NiCo3Si8 (Cmmm, orthorhombic) / revPBE / density of states within about 0.4 eV of the Fermi energy 0.284 states/eV per atom
chalcopyrite MgSiN2, -1% uniaxial strain along [001] / GGA-PBEsol / average volume per atom 10.6 Å3/atom
TaFeLaNaO6 (F-43m, cubic) / GGA-PBEsol (remark: doubtful) / density of states within about 0.2 eV of the Fermi energy 0.223 states/eV per atom / spin polarization around the Fermi energy 8.68 % / largest on-site spin moment 3.635 μ_B
Ga2In3PAs4 (R3m, rhombohedral) / GFN1-xTB (tight binding) (remark: without LO-TO splitting) / highest optical phonon frequency at Γ 361 1/cm